Computed values

PBEsol gives Al2InAs3 [Cmc21] (+1.5% uniaxial strain along [001]) an average volume per atom of 25 A^3/atom. HSE06+D3(BJ) gives Hf4S2Se5Te [P3m1] (remark: doubtful: it includes the strain energy of another functional's geometry) a heat of formation of -1.5 eV atom⁻¹. LAK gives KSrBi [P4/nmm] a median optical transition energy E_med of 2.998 eV. SevenNet-0 (machine-learned potential) gives cubic CoRu2Sb [Fm-3m] a lowest optical-branch frequency at the BZ center (negative for an imaginary mode) of -58.52 cm^-1. OFR2 gives orthorhombic Ir8FeCo [Cmmm] a D(E) averaged from about 0.2 eV below to about 0.2 eV above E_F of 1.032 states/eV per atom, a spin polarization ratio near the Fermi energy of 0.45 % and a highest spin magnetic moment among all atomic sites of 2.783 Bohr magnetons. HSE06 gives pyrite-type PtN2 (uniaxial ε_[001] = +1.5%, ε_⊥ = 0) (remark: doubtful) a hole effective mass (harmonic mean over directions) of 0.273 m0. r2SCAN gives monoclinic RbK2Yb3S6 [C2/m] (remark: doubtful) a mean nearest-neighbour distance of 2.848 Å, an a-axis length of 6.958 Å and a b lattice parameter of 12.05 Å. LDA gives tetragonal V2CrMn [P4/mmm] an average volume per atom of 11 A^3/atom. PBEsol gives triclinic ordered KInI0.5Br2.5 [P1] a heat of formation of -1.2 eV atom⁻¹. PET-OMat-S (machine-learned potential) predicts that rhombohedral Fe7V6 [R-3m] has a G_VRH of 85.55 GPa, a Young's modulus E in the Hill approximation of 219.8 GPa, an elastic modulus C11 of 308.5 GPa, an elastic modulus C12 of 119.2 GPa, an elastic modulus C13 of 104.0 GPa and an elastic modulus C33 of 266.7 GPa. r2SCAN gives tetragonal RhCu3Al4 [P4/mmm] a heat of formation of -0.4 eV atom⁻¹. HSE06+D3(BJ) predicts that monoclinic C28H16S2 [P21/c] (at 1.5 GPa) has a lowest optical-branch frequency at the BZ center (negative for an imaginary mode) of 20.28 cm^-1.